DFT results

We ran r2SCAN+U on scandium(III) oxide (space group Immm, No. 71) (spin-restricted) and found that its heat of formation is -3.87 eV atom⁻¹. As measured, Sc2O3 (Ia-3) has a formation enthalpy of -1905 kJ/mol. When potassium lanthanum tungstate (space group I-4, No. 82) is calculated with HSE06, the heat of formation is -2.57 eV atom⁻¹. When mercury(II) bromide iodide (space group I4_1md, No. 109) is calculated with r2SCAN+D4, the heat of formation is -0.43 eV atom⁻¹. We ran r2SCAN on Ra2AcSbO6 (space group Fm-3m) and found that its heat of formation is -2.76 eV atom⁻¹. We ran r2SCAN+rVV10 on Mn3CaTe4 (space group Fdd2, No. 43) and found that its heat of formation is -0.83 eV atom⁻¹. When V2MnCs2O6Br2 (space group Cmm2, No. 35) is calculated with r2SCAN+U, the heat of formation is -2.23 eV atom⁻¹. We ran r2SCANh on InAlP2 (space group Cm) and found that its heat of formation is -0.58 eV atom⁻¹. We ran r2SCAN on TaAcO4 (space group I4_1/a, No. 88) and found that its heat of formation is -3.51 eV atom⁻¹. When Ba2SrO6 (space group Immm, No. 71) is calculated with HSE06, the heat of formation is -1.90 eV atom⁻¹. We ran r2SCAN on Sc2Nb3Si4 (space group Pnma) and found that its heat of formation is -0.87 eV atom⁻¹. When TiF4 (space group I-4) is calculated with r2SCAN, the heat of formation is -3.60 eV atom⁻¹. Experiment gives TiF4 (Pnma) a formation enthalpy of -1650 kJ/mol (298 K). We ran r2SCAN on Co2KP2 (space group I4/mmm, No. 139) and found that its heat of formation is -0.58 eV atom⁻¹. We ran r2SCAN on Ni2Fe4Y3Ge3Si3 (space group Imm2, No. 44) and found that its heat of formation is -0.59 eV atom⁻¹. We ran r2SCAN+rVV10 on BeLiCsO2 (space group Pbcm, No. 57) and found that its heat of formation is -2.17 eV atom⁻¹. We ran r2SCAN+rVV10 on Ga2Fe2S5 (space group P6_3/mmc, No. 194) and found that its heat of formation is -0.66 eV atom⁻¹. When monoclinic TlGaSe2 (space group C2/c) is calculated with r2SCAN, the heat of formation is -0.69 eV atom⁻¹.